| compound | space group | case | theory | c [Å] | ρ [g/cm^3] | mean nearest-neighbor separation [Å] | min. Ag–1NN distance [Å] | longest center-to-vertex distance in the Ag coordination polyhedron [Å] | (10$\bar{1}$0) out-of-plane strain [%] |
|---|---|---|---|---|---|---|---|---|---|
| In$_2$Ag$_4$Cl$_5$Br | P3m1, no. 156 | +2% (10$\bar{1}$0) biaxial strain | GGA-PBE | 24.01 | 3.870 | 2.721 | 2.600 | 2.733 | -2.728 |